We ran transition-state theory on rev-vdW-DF2//r2SCAN+rVV10 on the reaction MoO2(acac)2 → C10H13MoO6* + H* (by C-H scission; MoO2(acac)2 = bis(acetylacetonato)dioxomolybdenum) on clean (111) facet of Cu (supercell area 1.48 nm², p_gas = 10 Pa) (remark: this method missed its lab check on sticking probabilities; from a constrained structure, not a true saddle; with estimated vibrations) and found that its Arrhenius activation energy Ea with the adsorbed state as initial state, T = 250 °C is 0.80 eV, its log10 k_fwd (k_fwd in s⁻¹, adsorbed reactant) at 250 °C is 3.7, its decadic logarithm of the reverse reaction rate constant, k in s⁻¹, at 250 °C is 6.2 and its log10 of the probability of reaction per gas-surface collision at 250 °C is -2.8.
When the reaction O-H* + Ru(EtCp)(NC4H4) → O-Ru(EtCp)* + pyrrole (Ru(EtCp)(NC4H4) = (ethylcyclopentadienyl)(pyrrolyl)ruthenium) at a full inhibitor layer of (dimethylamino)trimethylsilane (bound by SiMe3(NMe2) + H* → SiC3H9* + C2H7N; 2.8 per nm²), less one molecule per cell, on OH-terminated amorphous SiO2 (4.1 OH nm⁻²) (supercell area 1.45 nm², p_gas = 10 Pa) is calculated with transition-state theory on r2SCAN+rVV10 (remark: not checked against measurements; from a constrained structure, not a true saddle; one patch of a glass that a learned potential made; the slab has a lower form; the top may be a constrained point on the way into the layer; with estimated vibrations), the Arrhenius activation energy Ea with the adsorbed state as initial state, T = 250 °C is 1.04 eV, the log10 A (s⁻¹), reaction from the adsorbed state, 250 °C is 11.8, the log10 k_fwd (k_fwd in s⁻¹, adsorbed reactant) at 250 °C is 1.8, the decadic logarithm of the reverse reaction rate constant, k in s⁻¹, at 250 °C is 6.9 and the log10 of the probability of reaction per gas-surface collision at 250 °C is -11.0.
When the reaction MoO2Br2 → MoO2Br* + Br* at a full inhibitor layer of acetylacetone (enol) (bound by Hacac → C5H7O2* + ½ H2; 3.4 per nm²), less one molecule per cell, on pristine (100) surface of TiN (supercell area 1.78 nm², p_gas = 10 Pa) is calculated with transition-state theory on optB88-vdW//r2SCAN+rVV10 (remark: not checked against measurements; from a constrained structure, not a true saddle; the adsorbed precursor is ionized, so this holds only at about one per cell; the top may be a constrained point on the way into the layer; with estimated vibrations), the Arrhenius activation energy Ea with the adsorbed state as initial state, T = 400 °C is 0.20 eV and the log10 k_fwd (k_fwd in s⁻¹, adsorbed reactant) at 400 °C is 10.0.
We ran transition-state theory on r2SCAN+rVV10 on the reaction O-H* + Si2H6 → O-SiH2(SiH3)* + H2 on OH-terminated amorphous HfO2 (6.7 OH nm⁻²) (supercell area 1.19 nm², p_gas = 10 Pa) (remark: this method missed its lab check on sticking probabilities; one patch of a glass that a learned potential made) and found that its Arrhenius activation energy Ea with the adsorbed state as initial state, T = 250 °C is 0.67 eV, its log10 A (s⁻¹), reaction from the adsorbed state, 250 °C is 10.7, its log10 k_fwd (k_fwd in s⁻¹, adsorbed reactant) at 250 °C is 4.3, its decadic logarithm of the reverse reaction rate constant, k in s⁻¹, at 250 °C is 4.0 and its log10 of the probability of reaction per gas-surface collision at 250 °C is -6.1.
We ran transition-state theory on rev-vdW-DF2//r2SCAN+rVV10 on the reaction Ru(EtCp)2 → C14H17Ru* + H* (by C-H scission, on the surface's metal atoms; Ru(EtCp)2 = bis(ethylcyclopentadienyl)ruthenium) at a full inhibitor layer of (dimethylamino)trimethylsilane (bound by SiMe3(NMe2) → SiC3H9* + C2H6N*; 1.1 per nm²) on Ru(0001), with a quarter layer of O in hcp hollows (2×2) (1.76 nm² cell, gas at 10 Pa) (remark: not checked against measurements; the inhibitors move aside, over an unknown barrier; with estimated vibrations) and found that its Arrhenius activation energy Ea with the adsorbed state as initial state, T = 250 °C is 1.08 eV, its log10 k_fwd (k_fwd in s⁻¹, adsorbed reactant) at 250 °C is 3.7, its decadic logarithm of the reverse reaction rate constant, k in s⁻¹, at 250 °C is 5.6 and its log10 of the probability of reaction per gas-surface collision at 250 °C is -7.7.